formula  symmetry  system  theory  result
triclinic PdPt3Si4  P-1, No. 2  uniaxial strain ∥ [100]: -3%  HISS+SOC  computed band gap 0.00 eV
orthorhombic CdHg3STe3  Amm2, No. 38  -  r2SCAN  formation energy -0.28 eV/atom
rhombohedral Ba2PbRu3O9  R-3m, No. 166  -  r2SCAN  density 7.603 g/cm³; mean distance to the nearest neighbour 2.159 Å; lattice constant a 5.708 Å; lattice constant c 21.57 Å; mean distance from the Pb site to its 12 nearest neighbours 2.878 Å
trigonal TiMo2Se6  P3m1, No. 156  applied [1-100]–[11-20] shear of +3.6%  r2SCAN+D3(BJ)  mean distance to the nearest neighbour 2.524 Å; shortest distance from Se to its first shell of neighbours 2.521 Å; longest distance from Se to its first shell of neighbours 2.554 Å